DFT results

Task: estimate the HSE06 on r2SCAN geometries result for an O atom (bonded to 1 In, 2 Ga and 1 Zn; 3.94 Å from the defect) at interstitial H (charge +1; as a hydroxyl; nearest metals In at 2.7 Å, Ga at 2.7 Å, In at 2.8 Å, In at 2.8 Å and Ga at 3.2 Å) in a-InGaZnO (In:Ga:Zn = 4:2:3) (remark: such values missed their lab check; a learned potential made the glass).
Answer: ¹⁷O C_Q 3.35 MHz

Q: What does r2SCAN give for an O atom (bonded to 1 In, 1 Ga and 1 Zn at 1.82 to 2.28 Å) in amorphous phase of InGaZnO4 (3 K/ps quench) (sample 8, generated by quenching, no defect introduced) (remark: such values missed their lab check; a learned potential made the glass; the sign means little, as η is near 1)?
A: The ¹⁷O C_Q is 3.59 MHz and the η (EFG) is 1.

Q: What does HSE06 on r2SCAN geometries give for an O atom (bonded to 2 Ga and 1 Zn; 3.51 Å from the defect) at interstitial H (charge -1; as a hydroxyl; nearest metals Ga at 2.4 Å, Ga at 2.4 Å, Ga at 2.4 Å, Ga at 2.5 Å and Ga at 2.8 Å) in a-InGaZnO (In:Ga:Zn = 1:4:1) (remark: such values missed their lab check; a learned potential made the glass; it may ionize in a larger cell; metals trap two of the electrons, and in HSE06 such forms are almost never as stable as charge +1)?
A: The ¹⁷O C_Q is 5.60 MHz.

Q: What does HSE06 on r2SCAN geometries give for an O atom (bonded to 1 In and 2 Ga at 1.86 to 2.20 Å) in amorphous In-Ga mixed oxide with a molar In-to-Ga ratio of 1:1 (sample 4, generated by quenching, no defect introduced) (remark: such values missed their lab check; a learned potential made the glass)?
A: The ¹⁷O C_Q is 5.98 MHz.

Task: estimate the HSE06 on r2SCAN geometries result for an O atom (bonded to 3 In and 1 Zn at 1.99 to 2.28 Å) in a-InGaZnO (In:Ga:Zn = 2:1:1) (sample 6, generated by quenching, no defect introduced) (remark: such values missed their lab check; a learned potential made the glass).
Answer: ¹⁷O C_Q -2.36 MHz

Q: What does HSE06 on r2SCAN geometries give for an O atom (bonded to 2 Ga and 1 Zn at 1.81 to 2.16 Å) in amorphous Ga-Zn mixed oxide with a molar Ga-to-Zn ratio of 1:1 (sample 1, generated by quenching, no defect introduced) (remark: such values missed their lab check; a learned potential made the glass)?
A: The ¹⁷O C_Q is 4.87 MHz.

Task: estimate the LAK on r2SCAN geometries result for an O atom (bonded to 2 In and 1 Ga; 3.24 Å from the defect) at an O vacancy (charge +2; the missing O was bonded to 4 In; nearest metals In at 2.4 Å, In at 2.5 Å, In at 2.6 Å, In at 3.1 Å and In at 3.2 Å) in amorphous In-Ga oxide (In:Ga = 3:1) (remark: such values missed their lab check; a learned potential made the glass; includes a lasting rearrangement of the glass).
Answer: ¹⁷O C_Q 4.15 MHz

Q: What does LAK on r2SCAN geometries give for an O atom (bonded to 1 In, 1 Ga and 1 Zn; 2.85 Å from the defect) at an O vacancy holding one H (charge +1; as H on metal; the missing O was bonded to 1 In, 1 Ga and 1 Zn; nearest metals Ga at 1.6 Å, In at 2.1 Å, Zn at 2.4 Å, Zn at 3.2 Å and Zn at 3.3 Å) in amorphous In-Ga-Zn oxide (In:Ga:Zn = 1:1:2) (remark: such values missed their lab check; a learned potential made the glass)?
A: The ¹⁷O C_Q is 5.31 MHz.

Task: estimate the r2SCAN with semicore states result for an O atom (bonded to 2 In and 1 Ga at 1.82 to 2.13 Å) in a-InGaZnO (In:Ga:Zn = 3:1:2) (sample 3, generated by quenching, no defect introduced) (remark: such values missed their lab check; a learned potential made the glass).
Answer: ¹⁷O C_Q 4.68 MHz

Task: estimate the r2SCAN result for an O atom (bonded to 2 In and 1 Ga at 1.84 to 2.17 Å) in a-InGaZnO (In:Ga:Zn = 4:1:1) (sample 2, generated by quenching, no defect introduced) (remark: such values missed their lab check; a learned potential made the glass).
Answer: ¹⁷O C_Q -3.92 MHz and η (EFG) 0.72

Task: estimate the LAK on r2SCAN geometries result for an O atom (bonded to 1 In and 2 Ga; 3.46 Å from the defect) at interstitial H (charge +1; as a hydroxyl; nearest metals Ga at 2.4 Å, In at 2.5 Å, Ga at 2.6 Å, In at 2.7 Å and Ga at 2.8 Å) in amorphous In-Ga oxide (In:Ga = 1:2) (remark: such values missed their lab check; a learned potential made the glass).
Answer: ¹⁷O C_Q 2.99 MHz

Q: What does HSE06 on r2SCAN geometries give for an O atom (bonded to 1 In and 2 Ga; 2.87 Å from the defect) at an O vacancy holding one H (charge -1; as H on metal; the missing O was bonded to 1 In and 2 Ga; nearest metals In at 1.6 Å, Ga at 1.7 Å, Ga at 2.0 Å, Zn at 3.4 Å and In at 3.8 Å) in amorphous In-Ga-Zn oxide (In:Ga:Zn = 1:2:1) (remark: such values missed their lab check; a learned potential made the glass; metals trap two of the electrons, and in HSE06 such forms are almost never as stable as charge +1)?
A: The ¹⁷O C_Q is 5.69 MHz.

Q: What does HSE06 on r2SCAN geometries give for an O atom (bonded to 3 In; 3.47 Å from the defect) at an O vacancy holding one H (charge +1; as H on metal; the missing O was bonded to 3 In and 1 Ga; nearest metals Ga at 2.0 Å, In at 2.3 Å, In at 2.4 Å, In at 2.5 Å and In at 2.9 Å) in amorphous In-Ga-Zn oxide (In:Ga:Zn = 3:1:1) (remark: such values missed their lab check; a learned potential made the glass)?
A: The ¹⁷O C_Q is 5.18 MHz.

Q: What does r2SCAN give for an O atom (bonded to 3 Ga; 2.94 Å from the defect) at an O vacancy holding one H (charge -1; as H on metal; the missing O was bonded to 3 Ga; nearest metals Ga at 1.3 Å, Ga at 1.8 Å, Ga at 2.5 Å, Ga at 3.0 Å and Ga at 3.1 Å) in amorphous Ga2O3 (remark: such values missed their lab check; a learned potential made the glass; metals trap two of the electrons, and in HSE06 such forms are almost never as stable as charge +1)?
A: The ¹⁷O C_Q is 5.08 MHz and the η (EFG) is 0.45.

Task: estimate the HSE06 on r2SCAN geometries result for an O atom (bonded to 2 In, 1 Ga and 1 Zn at 1.89 to 2.48 Å) in a-InGaZnO (In:Ga:Zn = 5:1:6) (sample 4, generated by quenching, no defect introduced) (remark: such values missed their lab check; a learned potential made the glass).
Answer: ¹⁷O C_Q -2.85 MHz

Task: estimate the r2SCAN with semicore states result for an O atom (bonded to 3 In at 2.06 to 2.23 Å) in amorphous In2O3 (sample 3, generated by quenching, no defect introduced) (remark: such values missed their lab check; a learned potential made the glass; the sign means little, as η is near 1).
Answer: ¹⁷O C_Q 1.86 MHz

Q: What does r2SCAN give for an O atom (bonded to 4 In; 2.90 Å from the defect) at interstitial H (charge -1; as H on metal; nearest metals Zn at 1.7 Å, In at 1.9 Å, Zn at 2.5 Å, Zn at 3.2 Å and In at 3.3 Å) in amorphous In-Zn mixed oxide with a molar In-to-Zn ratio of 1:1 (remark: such values missed their lab check; a learned potential made the glass; usually not the lowest form at this charge)?
A: The ¹⁷O C_Q is 2.11 MHz and the η (EFG) is 0.68.

Task: estimate the r2SCAN with semicore states result for an O atom (bonded to 1 Ga and 3 Zn at 1.82 to 2.08 Å) in amorphous Ga-Zn mixed oxide with a molar Ga-to-Zn ratio of 1:5 (sample 2, generated by quenching, no defect introduced) (remark: such values missed their lab check; a learned potential made the glass).
Answer: ¹⁷O C_Q -2.69 MHz

Q: What does r2SCAN give for an O atom (bonded to 3 Zn; 3.35 Å from the defect) at an O vacancy holding one H (charge +1; as H on metal; the missing O was bonded to 1 In, 1 Ga and 2 Zn; nearest metals Ga at 1.8 Å, Zn at 2.0 Å, Zn at 2.4 Å, In at 2.6 Å and Zn at 3.5 Å) in a-InGaZnO (In:Ga:Zn = 2:1:3) (remark: such values missed their lab check; a learned potential made the glass)?
A: The ¹⁷O C_Q is -2.39 MHz and the η (EFG) is 0.64.